Calculated properties

Within DFT (r2SCAN), tetragonal barium dioxide is found to have a ρ of 5.648 g/cm^3 and an a-axis lattice constant of 3.810 Å. When it is measured, the density is 5.43 g/cm³ (tetragonal) and a = 3.815, c = 6.851 Å (tetragonal CaC2 type, 298 K).